Calculated properties

HSE predicts that Ca3Nb3Ir6Al2Zn (space group F222) (remark: doubtful: it includes the strain energy of another functional's geometry) has an enthalpy of mixing ΔH$_{mix}$ from the I$\bar{4}$m2 end members CaNbIr$_2$Al and CaNbIr$_2$Zn of -6.599 meV atom⁻¹.